DFT results

crystal  space group  functional  result
Zn2Sr2O2TeSe  P3m1  r2SCAN shifted to the HSE06 gap + spin-orbit coupling  calculated onset above band gap 1.43 eV; onset of direct absorption at 10 per μm 3.83 eV; direct absorption at 589 nm 0.085 per μm; efficiency of an ideal solar cell 0.5 μm thick by direct absorption 4.8 %
CuHoGe  P63/mmc  DFT-r2SCAN  reflectance (450 nm) 37 %; reflectance (550 nm) 52 %; reflectance (633 nm) 62 %; reflectance (650 nm) 61 %